Compound, Symmetry, Case, Functional, Remark, Result
La2SbTe, "R-3m, rhombohedral", -, DFT (LDA), -, volumetric mass density 6.76 g/cm³; formation energy ΔEcp relative to the most competing phases -3 meV/atom; total DOS at the Fermi energy 0.45 per eV per atom
MgPd7Si2, "I4/mmm, tetragonal", -, DFT-r2SCAN, -, volumetric mass density 8.99 g/cm³; formation energy ΔEcp relative to the most competing phases 14 meV/atom; cohesive energy (E_coh) 4.61 eV atom⁻¹; total DOS at the Fermi energy 0.24 per eV per atom
GaV(P2O7)2, "P-1, triclinic", -, DFT-HSE06, -, computed bandgap 2.53 eV
Ca6Cd2As2S5, R-3m, neutral As vacancy, r²SCAN+rVV10, -, change in net magnetic moment per vacancy 1 Bohr magnetons
Sc2Zr2RhIn, P4/mmm, neutral In vacancy, DFT-r2SCAN, -, change in net magnetic moment per vacancy 3.19 Bohr magnetons
K3Sr16Sm5SbAsS22, "Cm, monoclinic", neutral point defect V_S, r²SCAN+rVV10, 4f moments left out, change in net magnetic moment per vacancy 0.90 Bohr magnetons
ordered inverse spinel Mg2MnO4, -, -, r²SCANh, -, formation energy per atom -2.60 eV atom⁻¹
Nd2SeS2, "Pnma, orthorhombic", -, HSE06+D3, 4f levels left out, computed minimum direct band gap 1.08 eV; computed SOC-corrected band gap 1.01 eV
As2SeS2(201) surface, "C2/m, monoclinic", -, r²SCAN+rVV10, -, surface energy σ 0.20 J m⁻²
RhTlInPb, C2221, -, DFT-r2SCAN, -, net spin moment 0.00 Bohr magnetons per atom
BaLaAlTiO6, "F-43m, cubic", -, DFT-r2SCAN, -, volume per atom 11.8 Å^3/atom
Ba2BiI, "R-3m, rhombohedral", -, DFT-HSE06, -, volume per atom 47.6 Å^3/atom
Y2(CO3)3 (yttrium(III) carbonate), "Amm2, orthorhombic", -, DFT-r2SCAN, -, volume per atom 13.2 Å^3/atom
Cs7SiAs7S15, P1, -, DFT-HSE06, -, computed bandgap 2.75 eV
NiTi(PO4)2, "P2_1/c, monoclinic", -, r²SCAN+U, -, volume increase of the Li-filled structure relative to the unfilled host 1.9 %; average Li intercalation voltage 2.76 V; energy of the Li-filled structure relative to competing phases 54 meV/atom; lithium uptake in atoms per formula unit 0.5; mean binding energy of lithium atoms in the host's interstices 2.76 eV
Sc6Ta5Re3N16(001) surface, "Amm2, orthorhombic", -, DFT-PBEsol, -, surface energy σ 2.56 J m⁻²